HSE06 gives substitutional Ge on the Al site in ordered Sc0.5Al0.5N (Pmc2_1) (1 in 8) (remark: doubtful) a net spin magnetization integrated over the cell of 0.000 μ_B and a largest single-site spin moment (m_max) of 0.000 μ_B.
BEEF-vdW predicts that Ag5Se4 (I4/m) (remark: doubtful: it includes the strain energy of another functional's geometry) has an enthalpy of formation of 0.1 eV atom⁻¹.
r2SCAN gives Co4RuSi5 (P4/mmm) a density of electronic states g(E) within roughly 0.4 eV on either side of the Fermi level of 0.591 states/eV per atom.
PBEsol gives substitutional O on the N site in BHf4N2 (Cmcm) (1 in 12) a density of electronic states g(E) within roughly 0.4 eV on either side of the Fermi level of 0.372 states/eV per atom.